- O interstitial at the asymmetric Σ33 (2̄ 1̄3 5)/(3̄ 3̄ 2) grain boundary in bcc Mo (misorientation angle 33.6°), site ranked 66 of 90 from the most stable by a learned potential, 0.72 solute atoms per nm²: r²SCAN (remark: not checked against measurements) solute energy relative to that at its most favourable site in bulk Mo (negative values indicate a segregation tendency) -0.58 eV